First-principles data

- BiHf2Sb5 (Cm): PET-OMat-S (machine-learned potential) shear modulus (Hill average) 26.75 GPa, Young's modulus (Hill average) 71.36 GPa, highest zone-centre vibration of the computed cell 163.2 cm⁻¹, energy of mixing from HfBi3 and HfSb3 in the Cmcm structure 6.520 meV/atom, Poisson's ratio (Hill average) 0.334, longitudinal speed of sound in a polycrystal 3.372 km/s
- AgLa2Si (P21/m): PET-MAD-S 1.6 (machine-learned potential) shear modulus (Hill average) 18.66 GPa, Young's modulus (Hill average) 50.59 GPa, Poisson's ratio (Hill average) 0.356, longitudinal speed of sound in a polycrystal 3.652 km/s, transverse speed of sound in a polycrystal 1.728 km/s, elastic Debye temperature 191.8 K
- Al2B3P4As (R3m): MACE-MPA-0 (machine-learned potential) shear modulus (Hill average) 49.42 GPa, Young's modulus (Hill average) 127.6 GPa, elastic constant C11 161.3 GPa, elastic constant C12 59.68 GPa, elastic constant C13 62.07 GPa, elastic constant C33 239.1 GPa
- Ga2Pt2SrBa (P-3m1): PET-OMAD-S (machine-learned potential) shear modulus (Hill average) 16.26 GPa, Young's modulus (Hill average) 44.70 GPa, elastic constant C11 107.3 GPa, elastic constant C12 79.65 GPa, elastic constant C13 41.61 GPa, elastic constant C33 54.89 GPa
- Ag2Cu5 (R-3m): EAM (force field) shear modulus (Hill average) 48.17 GPa, Young's modulus (Hill average) 130.0 GPa, elastic constant C11 246.6 GPa, elastic constant C12 119.2 GPa, elastic constant C13 91.81 GPa, elastic constant C33 207.9 GPa
- Zn3HgS4 (Amm2): Stillinger-Weber (force field) shear modulus (Hill average) 30.06 GPa, Young's modulus (Hill average) 81.10 GPa, Poisson's ratio (Hill average) 0.349, longitudinal speed of sound in a polycrystal 5.020 km/s, transverse speed of sound in a polycrystal 2.417 km/s, elastic Debye temperature 292.4 K
- HgCdMg2Se4 (Cm): MACE-MPA-0 (machine-learned potential) shear modulus (Hill average) 15.30 GPa, Young's modulus (Hill average) 40.88 GPa, highest zone-centre vibration of the computed cell 261.6 cm⁻¹, energy of mixing from MgCdSe2 and MgHgSe2 in the Cm structure -0.638 meV/atom, Poisson's ratio (Hill average) 0.336, longitudinal speed of sound in a polycrystal 3.562 km/s
- Pt3Zr2Si4 (Cmce): SevenNet-l3i5 (machine-learned potential) shear modulus (Hill average) 41.86 GPa, Young's modulus (Hill average) 115.9 GPa, Poisson's ratio (Hill average) 0.384, longitudinal speed of sound in a polycrystal 4.673 km/s, transverse speed of sound in a polycrystal 2.027 km/s, elastic Debye temperature 270.9 K
- GaRu6Ge (P-6m2): PET-OMAD-S (machine-learned potential) (remark: doubtful: the cell is unstable against strain in DFT) shear modulus (Hill average) 81.92 GPa, Young's modulus (Hill average) 223.6 GPa, Poisson's ratio (Hill average) 0.365, longitudinal speed of sound in a polycrystal 5.783 km/s, transverse speed of sound in a polycrystal 2.666 km/s, elastic Debye temperature 375.7 K
- Be2MgHg2Se3Te2 (Cm): PET-OMat-S (machine-learned potential) shear modulus (Hill average) 19.24 GPa, Young's modulus (Hill average) 50.57 GPa, highest zone-centre vibration of the computed cell 469.6 cm⁻¹, energy of mixing from Hg2Be3Se3Te2 and Hg2Mg3Se3Te2 in the Cm structure 38.22 meV/atom, Poisson's ratio (Hill average) 0.314, longitudinal speed of sound in a polycrystal 3.464 km/s
- PtHf2S6 (C2/m): MACE-MPA-0+D3(BJ) (machine-learned potential) shear modulus (Hill average) 20.59 GPa, Young's modulus (Hill average) 53.23 GPa, highest zone-centre vibration of the computed cell 333.4 cm⁻¹, Poisson's ratio (Hill average) 0.293
- AuRhFe2 (I4/mmm): PET-OMat-S (machine-learned potential) shear modulus (Hill average) 76.98 GPa, Young's modulus (Hill average) 196.9 GPa, elastic constant C11 207.2 GPa, elastic constant C12 121.2 GPa, elastic constant C13 108.4 GPa, elastic constant C33 248.8 GPa